compound; space group; case; functional; remark; average electron effective mass [mₑ]
SnBi2HfO6; R3; -; r2SCAN meta-GGA; -; 0.66
In4CO4; Cmc21; -; TPSS; -; 0.16
SnAgCl3; P1; -; WC; -; 1.04
carbon dioxide-III; -; at 6 gigapascals; TASK; -; 1.29
BaNa2GeSSe3; P1; -; r2SCAN meta-GGA; -; 0.50
CAuClSe; Cmcm; -1.5% biaxial strain in the (010) plane, other dimensions held; TASK; -; 0.97
AgLiB2S4; I-4; -; HSE06 hybrid DFT; -; 0.42
In2Sr3O6; I4/mmm; biaxial ε_∥ = -0.75%, (001) plane; GGA-PBEsol; -; 0.29
Mg2AlSbN4; Pmn21; +1.5% uniaxial strain along [001], other dimensions held; r2SCAN meta-GGA; -; 0.25
Na2CaBr4; I4/mmm; -; LAK; -; 0.42
magnesium tetraboride; Pnma; biaxial ε_∥ = +1.2%, (100) plane; r2SCAN meta-GGA; -; 0.44
Sr4SeTe3; Cmmm; uniaxial strain ∥ [100]: +2.4%, transverse dimensions constant; PBEsol+D3; doubtful; 0.37
InSc3Li4Te8; C2/m; -; HISS+SOC; -; 0.23
PbCaSr; Pnma; under +3.6% shear between [010] and [001]; GGA-PBEsol; doubtful: the gap is so narrow that the bands may be inverted; 0.15
MoLi3O3H3; R3; -; r2SCAN meta-GGA; -; 4.02
GaCrF6; P3; -; vdW-DF2; -; 3.10
Al2InB2As5; P1; ordered P1 structure with 63% unlike-atom pairs; MS-PBEl; -; 0.38
Sn3HfS7Se; R3m; biaxial ε_∥ = -0.8%, (0001) plane; GGA-PBEsol; -; 0.40
ZrS3; Cmcm; at 3 GPa; r2SCAN+D3(BJ); -; 0.78
SrCaP2Te3Se3; P1; -; r2SCAN+D3(BJ); -; 0.72
PInO3; Pnma; -; GGA-PBEsol; -; 1.60
AlIn4P4Sb; Imm2; -; DFT-LDA; doubtful: the gap is so narrow that the bands may be inverted; 0.04
C18H4Cl4P4S4; P-1; -; r2SCAN+D3(BJ); doubtful: the cells may differ in a second way, such as a distortion that only some of them made, so their differences needn't come from the stated change; 3.12
Tl2SrZn2S4; C2/m; -; GGA-PBEsol; -; 0.25
C2H6Br5SeTa; Cmc21; +1.6% biaxial strain in the (100) plane; r2SCAN+rVV10; doubtful; 3.80
GaHg2NaS4; I-42m; biaxial ε_∥ = +0.75%, (001) plane; DFT-LDA; -; 0.11
Ba3CaHf2Se8; P-3m1; -; HSE06 hybrid DFT; -; 0.42
AuCuCs2Cl6; I4/mmm; -; r2SCAN meta-GGA; -; 0.31
Cd2BeMgTe4; P3m1; same cell size and shape as MgBeZn2Te4; PBEsol+D3(BJ); -; 0.14
GeSiO4; P-42_1m; biaxial ε_∥ = +1.6%, (001) plane; r2SCAN meta-GGA; -; 0.36
C5Cl3MnO5Sn; P21/c; -1% biaxial strain in the (001) plane; rVV10; -; 1.78
Au3InO6; P-1; -; SCAN+rVV10; doubtful; 0.87